Simulation summary

When an F atom (bonded to Ta; F-Ta 1.87 Å; one of 4 alike) of intact adsorbed TaF5 on non-crystalline SiO₂ carrying 4.1 OH per nm² of surface (coverage 0.69 per nm²) is calculated with r2SCAN+rVV10 (remark: one small patch, and a learned potential made the glass; the surface is metastable, as it has a lower form), the vertical position with respect to the top non-H surface atom prior to adsorption is 2.3 angstrom.
We ran r2SCAN+rVV10 on an F atom (bonded to Al of the surface; F-surface Al 1.64 Å) of reacted MoF6 (split into F4Mo (on Al and O) and 2 × F (on Al)) on Al₂O₃(0001) (α phase, clean surface) (coverage 0.73 per nm²) (remark: other products may be lower) and found that its vertical position with respect to the top non-H surface atom prior to adsorption is 2.3 angstrom.
When a Cl atom (bonded to Si, and to Hf of the surface; Cl-Si 2.14 Å, Cl-surface Hf 2.99 Å) of intact adsorbed SiCl4 on hydroxylated monoclinic HfO2(-111), with 2.3 terminal OH and 2.3 bridging OH per nm² (coverage 0.76 per nm²) is calculated with r2SCAN+rVV10 (remark: at best metastable, as a reacted form is lower), the vertical position with respect to the top non-H surface atom prior to adsorption is 1.3 angstrom.
We ran r2SCAN+rVV10 on a Cl atom (bonded to Si, and to Ti of the surface; Cl-Si 2.39 Å, Cl-surface Ti 2.50 Å; one of 2 alike) of intact adsorbed Si(nPr)Cl3 on bare TiN(100) surface (coverage 0.86 per nm²) (remark: at best metastable, as a reacted form is lower; a bond of the surface opens) and found that its vertical position with respect to the top non-H surface atom prior to adsorption is 2.4 angstrom.